Task: estimate the HISS result for a manganese substitutional on silver (Mn(Ag)) (site 1 of 2) in ordered AgTe₀.₅S₁.₅ [Cc, No. 9] (1 in 12) (remark: doubtful).
Answer: calculated maximum gap around the Fermi energy 0.820 eV

Task: estimate the HSE06+D3 result for ZrTeS₄ [P2/m, No. 10].
Answer: calculated lowest direct bandgap 1.657 eV

Task: estimate the DFT (r2SCAN) result for Cu₂K₂Si₃C [I4mm, No. 107].
Answer: m_e* 0.41 m₀

Q: What does MVS give for GaIn₅N₄Sb₂ [Cm, No. 8]?
A: The electronic DOS in a window of about ±0.4 eV centered on the Fermi energy is 0.100 states/eV per atom.

Task: estimate the r2SCAN+rVV10 result for Sn substituting for Y in ThSi2-type YSi2 [I41/amd] (1 in 10).
Answer: electronic DOS in a window of about ±0.4 eV centered on the Fermi energy 0.420 states/eV per atom

Task: estimate the DFT (r2SCAN) result for an yttrium substitutional on strontium (Y(Sr)) in GaIn₃Pd₄Sr₂ [P4̄m2, No. 115] (1 in 8).
Answer: electronic DOS in a window of about ±0.4 eV centered on the Fermi energy 0.471 states/eV per atom

Q: What does DFT-PBEsol give for Mg₈S₃O₂SeTe₂ [Pmm2, No. 25]?
A: The formation energy is -1.38 eV/atom.

Q: What does DFT (r2SCAN) give for a (0001) film of CoPd (about 8 Å thick ({111} on the underlying cubic axes), with Ru for the outermost Pd)?
A: The electronic DOS in a window of about ±0.2 eV centered on the Fermi energy is 0.975 states/eV per atom, the electron spin polarization in an energy window around E_F is -11.83 % and the largest atomic spin magnetic moment is 2.055 μ_B.

Q: What does DFT-PBEsol give for a neutral copper antisite on the iron site (Cu(Fe)) in Cu₃Fe₄LaO₁₂ [Im3̄, No. 204] (40-atom cell)?
A: The electronic DOS in a window of about ±0.4 eV centered on the Fermi energy is 0.518 states/eV per atom and the largest atomic spin magnetic moment is 2.397 μ_B.

Q: What does PBEsol+DMFT give for Fe4Pt3CuNi [Cm]?
A: The largest long-lived d-shell local moment in the paramagnetic state is 2.441 μ_B and the largest instantaneous d-shell magnetic moment is 2.716 μ_B.

Task: estimate the DFT-PBEsol result for CaAsSe3 [P1].
Answer: a 5.705 Å, unit-cell edge length b 5.805 Å and unit-cell edge length c 8.218 Å

Q: What does DFT (r2SCAN) give for NiTiZr₂ [P4/mmm, No. 123]?
A: The a is 3.168 Å, the density is 6.620 g/cm^3, the ⟨d_NN⟩ is 2.826 Å and the average distance from Zr to its 13 nearest neighbors is 2.999 Å.